BEEF-vdW on rescaled rev-vdW-DF2 geometries predicts that P in place of one Si atom in the top plane of the Mo/Si-terminated tetragonal MoSi2(110) surface (remark: the same calculation in rev-vdW-DF2 missed its lab check on pure metals) has a substitution energy (P taken from gaseous PH3 minus 3/2 H2, Si returned to solid Si) of -0.28 eV and a segregation energy (from the like site 4.5 Å deep, negative if this site is favored) of -0.30 eV.
RPBE on rescaled rev-vdW-DF2 geometries gives Ni substituting for one Ru atom at a depth of 0.2 Å in Ru/Si-terminated RuSi(110) (CsCl structure) (remark: the same calculation in rev-vdW-DF2 missed its lab check on pure metals) a substitution energy (Ni taken from ferromagnetic solid Ni, Ru returned to solid Ru) of 0.34 eV and a segregation energy (from the like site 4.2 Å deep, negative if this site is favored) of -0.68 eV.
RPBE on rescaled rev-vdW-DF2 geometries gives Ni in place of one Nb atom 3.3 Å below the Si-terminated NbSi2(10-12) surface (remark: the same calculation in rev-vdW-DF2 missed its lab check on pure metals) a substitution energy (Ni taken from ferromagnetic solid Ni, Nb returned to solid Nb) of 1.70 eV and a segregation energy (from the like site 4.1 Å deep, negative if this site is favored) of -0.57 eV.
BEEF-vdW on rescaled rev-vdW-DF2 geometries gives a single carbon solute atom on a substitutional site 4.6 Å below the (100) surface of molybdenum (relaxed C position: off-site) (remark: the same calculation in rev-vdW-DF2 missed its lab check on pure metals) a substitution energy (C taken from gaseous CH4 minus 2 H2, Mo returned to solid Mo) of 3.87 eV.
RPBE on rescaled rev-vdW-DF2 geometries predicts that a single Cu-for-Ru substitution 4.3 Å under the terminating Al plane of RuAl(100) (remark: the same calculation in rev-vdW-DF2 missed its lab check on pure metals) has a substitution energy (Cu taken from solid Cu, Ru returned to solid Ru) of 0.20 eV.
BEEF-vdW on rescaled rev-vdW-DF2 geometries predicts that substitutional Si on the Co site 1.9 Å beneath the Co/Si-terminated (110) surface of CoSi2 (remark: the same calculation in rev-vdW-DF2 missed its lab check on pure metals; metastable, as a structure with a displaced host atom lies lower) has a substitution energy (Si taken from solid Si, Co returned to ferromagnetic solid Co) of 1.72 eV and a segregation energy (from the like site 3.8 Å deep, negative if this site is favored) of -0.15 eV.
RPBE on rescaled rev-vdW-DF2 geometries predicts that Ge in place of one Rh atom 2.2 Å below the Rh(111) surface (remark: the same calculation in rev-vdW-DF2 missed its lab check on pure metals) has a substitution energy (Ge taken from solid Ge, Rh returned to solid Rh) of -0.84 eV and a segregation energy (from the like site 4.3 Å deep, negative if this site is favored) of -0.27 eV.
rev-vdW-DF2 predicts that a single tungsten solute atom on a substitutional site 1.2 Å below the (110) surface of copper (remark: this method missed its lab check on pure metals) has a substitution energy (W taken from solid W, Cu returned to solid Cu) of 2.10 eV and a segregation energy (from the like site 3.7 Å deep, negative if this site is favored) of 0.04 eV.
BEEF-vdW on rescaled rev-vdW-DF2 geometries gives Cl in place of one Co atom 4.3 Å below the Co/Si-terminated CoSi(100) surface (remark: the same calculation in rev-vdW-DF2 missed its lab check on pure metals; the clean slab may be magnetic; metastable, as a structure with a displaced host atom lies lower) a substitution energy (Cl taken from gaseous HCl minus ½ H2, Co returned to ferromagnetic solid Co) of 6.77 eV.
BEEF-vdW on rescaled rev-vdW-DF2 geometries gives W_Si in ZrSi2(021) (Si termination, depth 0.4 Å) (axes c < a < b, W relaxes off the site) (remark: the same calculation in rev-vdW-DF2 missed its lab check on pure metals; a host atom moved far off its site) a substitution energy (W taken from solid W, Si returned to solid Si) of 2.04 eV and a segregation energy (from the like site 5.3 Å deep, negative if this site is favored) of -1.12 eV.
BEEF-vdW on rescaled rev-vdW-DF2 geometries gives TiSi2(111) (Strukturbericht C54, Si termination) with Al on one top-plane Si site (indices refer to a cell with a < b < c) (remark: the same calculation in rev-vdW-DF2 missed its lab check on pure metals; the clean surface is partly reconstructed) a substitution energy (Al taken from solid Al, Si returned to solid Si) of 0.30 eV and a segregation energy (from the like site 4.4 Å deep, negative if this site is favored) of 0.00 eV.
rev-vdW-DF2 predicts that the NiSi(111) slab with one Nb atom substituted at the Si site 0.3 Å below its Ni/Si-terminated surface (off-site relaxation of Nb, indices for a cell with b < a < c) (remark: this method missed its lab check on pure metals) has a substitution energy (Nb taken from solid Nb, Si returned to solid Si) of 1.08 eV and a segregation energy (from the like site 4.9 Å deep, negative if this site is favored) of -0.59 eV.